Formula  Symmetry  System  Theory  Remark  Result
La2GeBr2  P-3m1  P substituting for Ge, 1 in 7  rVV10  -  theoretical widest DOS gap near the Fermi level EF 0.337 eV; theoretical highest occupied to lowest unoccupied eigenvalue gap 0.000 eV
(010)-oriented monoclinic Rb2CaZn2Se4 surface  No. 12  6.2 Å film  hybrid DFT (HSE06)  -  mean distance to the closest neighbouring atom 2.648 Å; height difference between the highest and lowest nuclei in the film 4.391 Å; shortest nearest-neighbor distance 2.247 Å
orthorhombic HfZr2Fe  No. 36  -  SevenNet-0 (machine-learned potential)  -  volume per atom 20 Å^3/atom
tetragonal SrInAlS4  No. 125  -  DFT (r2SCAN)  -  elastic stiffness coefficient c44 15.42 GPa; VRH Poisson's ratio 0.266; polycrystalline longitudinal elastic wave velocity vl 4.387 km s⁻¹; polycrystalline transverse sound velocity 2.478 km s⁻¹; θD from elastic constants 278.6 K
tetragonal La4Ag3Au  No. 123  -  DFT (r2SCAN)  -  volume per atom 27 Å^3/atom
Sr2Cu6As5  I4/mmm  (101) surface, 12.4 Å film  r2SCAN+rVV10+SOC  doubtful: it includes the strain energy of another functional's geometry  γ_surf 1.0 J m-2
rhombohedral Y3AlO6  No. 148  neutral lithium interstitial defect (Li(i)), 40-atom cell  DFT (r2SCAN)  -  largest displacement magnitude among host-lattice atoms 0.172 Å
(110)-oriented tetragonal LaYAgAl surface  No. 99  5.0 Å film  v2-sregTM  -  work function Φ 3.1 eV
orthorhombic AgCuIn2Bi2  No. 22  neutral vacancy on the silver sublattice (V(Ag)), 36-atom cell  DFT (r2SCAN)  -  near-Fermi-level density of states (DOS, window half-width ≈ 0.4 eV) 0.393 states/eV per atom
(10-10)-oriented rhombohedral ordered Sr0.5Ca0.5F surface  No. 166  11.8 Å film  hybrid DFT (HSE06)  -  near-Fermi-level density of states (DOS, window half-width ≈ 0.2 eV) 0.234 states/eV per atom
monoclinic ordered Sn0.125Ge0.6875Si0.1875  No. 6  neutral silicon antisite on the germanium site (Si(Ge)) (site 5 of 11), 32-atom cell, from the pure elements  hybrid DFT (HSE06)  doubtful: it includes the strain energy of another functional's geometry  energy of formation 0.1 eV
Ti2SbTe2  R-3m  sheet, 1 layer  rVV10  -  near-Fermi-level density of states (DOS, window half-width ≈ 0.2 eV) 0.736 states/eV per atom
triclinic HfZrPdS6  No. 1  -  hybrid DFT (HSE06)  doubtful: it includes the strain energy of another functional's geometry  excess enthalpy over a mechanical mixture of P-1 Zr2PdS6 and P-1 Hf2PdS6 -0.718 meV/atom
orthorhombic In3Al3B2N8  No. 35  neutral vacancy on the nitrogen sublattice (V(N)) (site 4 of 4), 32-atom cell, from the pure elements  r2SCAN+D3(BJ)  doubtful: it includes the strain energy of another functional's geometry  energy of formation 1.8 eV
Ti2TaMo3  -  film, in (110) orientation,, about 9 Å thick  DFT (r2SCAN)  -  near-Fermi-level density of states (DOS, window half-width ≈ 0.2 eV) 0.928 states/eV per atom
Cd2HgTe3  -  (100) film, about 14 Å thick ({11-20} on the underlying hexagonal axes)  hybrid DFT (HSE06)  -  CBM depth below vacuum 3.8 eV
tetragonal CaZn2GaSi  No. 119  -  hybrid DFT (HSE06)  doubtful: it includes the strain energy of another functional's geometry  ΔHf -0.2 eV atom⁻¹
SrRh2Ga2  P4/nmm  -  DFT-PBEsol  -  compression modulus 108 GPa
trigonal ZrAgAl  No. 157  -  DFT (r2SCAN)  -  a-axis length 6.795 Å; cell length c 4.210 Å
tetragonal Sr8Pd5Au  No. 82  -  WC  -  near-Fermi-level density of states (DOS, window half-width ≈ 0.4 eV) 0.446 states/eV per atom
CeMo6S8  R-3  Cr substituting for Mo, 1 in 12  hybrid DFT (HSE06)  doubtful: it includes the strain energy of another functional's geometry  substitution energy 1.3 eV
monoclinic ordered Na0.5Li0.5O  No. 8  -  SevenNet-0+D3(BJ) (machine-learned potential)  doubtful: the cell and its end members may not have kept one structure  excess enthalpy over a mechanical mixture of C2/m LiO and C2/m NaO 5.214 meV/atom
4Ha-NbSe2  -  bismuth on the selenium site (Bi(Se)) (site 4 of 4), 1 in 24  rev-vdW-DF2  -  substitution energy 1.8 eV
(101)-oriented tetragonal Hf3Si2 surface  No. 127  4.8 Å film  DFT (r2SCAN)  -  mean distance to the closest neighbouring atom 2.610 Å; height difference between the highest and lowest nuclei in the film 3.920 Å; shortest nearest-neighbor distance 2.404 Å